Calculated properties

Zn₄Pt₈SiGe₃ (space group #8) was studied in GGA-PBEsol, where its volume equals 16.0 Å^3/atom.
Within MACE-MPA-0 (machine-learned potential), NiPt₄Co₃ (space group #139) is found to have a volume of 13.5 Å^3/atom.
Within GGA-PBEsol, Ag₄Sc₅Si (space group #123) is found to have a volume of 18.9 Å^3/atom.
La₈Sb₂Te₄SeS (space group #12) was studied in PET-MAD-S 1.6 (machine-learned potential), where its volume equals 32.4 Å^3/atom.